Computed values

Within transition-state theory on r²SCAN+rVV10, the reaction O-H* + InMe3 → O-InMe2* + CH4 (InMe3 = trimethylindium) on amorphous SiO2 with 4.1 OH/nm² (surface cell area 1.45 nm², p = 10 Pa) (remark: this method missed its lab check on sticking probabilities; one patch of a glass that a learned potential made; the slab has a lower form) is found to have an Arrhenius activation energy at 250 °C, relative to the adsorbed state of 0.11 eV, a log₁₀ of the Arrhenius prefactor for the surface reaction starting from the adsorbed state, in s⁻¹, at 250 °C of 12.7, a lg(k/s⁻¹) for the reaction starting from the adsorbed state, 250 °C of 11.6, a log10 of the reverse rate constant in s⁻¹ at 250 °C of -2.7 and a log10 of the reaction probability per impingement at T = 250 °C of -0.1.